Calculated properties

The (010) face of monoclinic AlGaIn₄N₆ (space group Cm, #8) (t_film = 15.3 Å) was studied in r2SCAN, where its surface energy equals 1.67 J m-2. Within r2SCAN+D3(BJ), the (110) surface of ZrPtSn (space group F-43m) (6.8 Å film) (remark: doubtful: it includes the strain energy of another functional's geometry) is found to have a surface energy of 2.19 J m-2. Within PBEsol, the (010) face of monoclinic ordered In₀.₅Al₀.₅P₀.₅As₀.₅ (space group Cc, #9) (t_film = 4.1 Å) is found to have a surface energy of 0.61 J m-2. Within PET-OMat-S (machine-learned potential), the (11-20) face of rhombohedral TiWC₂ (space group R-3m, #166) (t_film = 7.6 Å) is found to have a surface energy of 2.63 J m-2. The (100) face of tetragonal ordered Hg₀.₂Mg₀.₈Te (space group I-4, #82) (t_film = 20.4 Å) was studied in SevenNet-0 (machine-learned potential), where its surface energy equals 0.42 J m-2. Within PBEsol, the (10-10) face of hexagonal W₂TaN₃ (space group P-62m, #189) (t_film = 17.3 Å) is found to have a surface energy of 2.28 J m-2. Within PET-MAD-S 1.6 (machine-learned potential), the (110) face of tetragonal AuHf₂ (space group I4/mmm, #139) (t_film = 11.3 Å) is found to have a surface energy of 2.09 J m-2. When Y2O3 (cubic, Ia-3) is measured, the mean surface energy is 1.66 J/m² (surface enthalpy). Within MACE-MPA-0 (machine-learned potential), the (11-20) face of hexagonal Y₂O₃ (space group P-3m1, #164) (t_film = 5.5 Å) is found to have a surface energy of 1.47 J m-2. The (010) face of orthorhombic Ga₃AsBi₂ (space group Imm2, #44) (t_film = 6.5 Å) was studied in PBE (remark: doubtful: it includes the strain energy of another functional's geometry), where its surface energy equals 0.34 J m-2. Within PBE, the (11-20) face of rhombohedral B₂AsSb (space group R3m, #160) (t_film = 3.5 Å) (remark: doubtful: it includes the strain energy of another functional's geometry) is found to have a surface energy of 0.87 J m-2. When TiO2 (anatase, I41/amd) is measured, the mean surface energy is 0.74 J/m² (anhydrous surface). Within SevenNet-0 (machine-learned potential), the (110) face of anatase TiO₂ (space group I4₁/amd, #141) (t_film = 6.7 Å) is found to have a surface energy of 1.19 J m-2. The (11-20) surface of Sn2CGe (space group R3m) (3.9 Å film) was studied in PBEsol, where its surface energy equals 0.56 J m-2. The (001) face of pyrite-type MgF₂ (t_film = 9.9 Å) was studied in SevenNet-l3i5 (machine-learned potential), where its surface energy equals 0.70 J m-2. Experiment gives the (110) surface of GaP (F-43m) a surface energy of 1.9 J/m² (zinc-blende, (110) face). The (110) face of GaP (t_film = 11.7 Å) was studied in PET-MAD-S 1.6 (machine-learned potential), where its surface energy equals 0.88 J m-2. The (010) surface of Ti2CrN3 (space group Immm) (4.2 Å film) was studied in PET-OMat-S (machine-learned potential), where its surface energy equals 0.96 J m-2. Within PBE, the (100) face of monoclinic WNbSi₄ (space group C2/m, #12) (t_film = 4.0 Å) is found to have a surface energy of 2.09 J m-2. Within PBE+D3(BJ), the (110) face of AlSb (t_film = 17.4 Å) (remark: doubtful: it includes the strain energy of another functional's geometry) is found to have a surface energy of 0.79 J m-2. Within PBEsol, the (100) surface of BPS4 (space group I-4) (13.2 Å film) is found to have a surface energy of 0.59 J m-2. The (110) face of orthorhombic VTiGe₄ (space group F222, #22) (t_film = 4.2 Å) was studied in PBEsol, where its surface energy equals 1.22 J m-2. Within r2SCAN+D3(BJ), the (100) surface of Sc4O3Se2S (space group C2) (13.2 Å film) (remark: doubtful: the cells may differ in a second way, such as a distortion that only some of them made, so their differences needn't come from the stated change) is found to have a surface energy of 0.17 J m-2. The (010) face of orthorhombic AlInSc₂YN₅ (space group Imm2, #44) (t_film = 4.6 Å) was studied in r2SCAN, where its surface energy equals 1.00 J m-2. Within PET-OMat-S (machine-learned potential), the (100) face of tetragonal FeMoCsP₂ (space group I-4m2, #119) (t_film = 5.9 Å) is found to have a surface energy of 0.96 J m-2. Within rev-vdW-DF2, the (11-20) face of trigonal CaGe₂ (space group P-3m1, #164) (t_film = 10.1 Å) (remark: doubtful: it includes the strain energy of another functional's geometry) is found to have a surface energy of 0.85 J m-2. Within rigid-ion Morse (force field), the (0001) face of rhombohedral Sc₂O₃ (space group R-3c, #167) (t_film = 7.2 Å) is found to have a surface energy of 3.14 J m-2. Within PBEsol, the (10-10) face of trigonal ZnMg₂O₃ (space group P-3m1, #164) (t_film = 5.2 Å) is found to have a surface energy of 2.33 J m-2. The (101) face of tetragonal ordered W₀.₅Mo₀.₅Si₂ (space group P4/mmm, #123) (t_film = 8.9 Å) was studied in PBEsol, where its surface energy equals 2.49 J m-2. Within PBE, the (001) face of B20 CoGe (t_film = 4.6 Å) is found to have a surface energy of 1.26 J m-2. The (11-20) face of hexagonal AgNi (space group P-6m2, #187) (t_film = 8.1 Å) was studied in PET-OMat-S (machine-learned potential), where its surface energy equals 1.05 J m-2. Within PBEsol, the (001) surface of Sb2O3 (space group Pccn) (5.4 Å film) is found to have a surface energy of 0.67 J m-2. The (11-20) face of rhombohedral InZnScO₄ (space group R3m, #160) (t_film = 5.1 Å) was studied in PBEsol, where its surface energy equals 1.19 J m-2. As measured, K (bcc, Im-3m) has a mean surface energy of 0.149 J/m². Within PBE, the (110) surface of K (space group Im-3m) (11.2 Å film) is found to have a surface energy of 0.11 J m-2. The (010) face of orthorhombic ZnSiN₂ (t_film = 12.5 Å) was studied in PBEsol, where its surface energy equals 2.18 J m-2.